First-principles data

Formula & Symmetry & Case & Theory & Remark & Highest zone-center phonon frequency [cm-1] \\
\hline
C$_9$H$_5$N & P$\bar{1}$, no. 2 & under 1.5 GPa & PET-MAD-S 1.6+D3(BJ) (machine-learned potential) & without LO-TO splitting & 3221 \\
KUF6 & R-3 & - & DFT (PBEsol) & without LO-TO splitting & 594 \\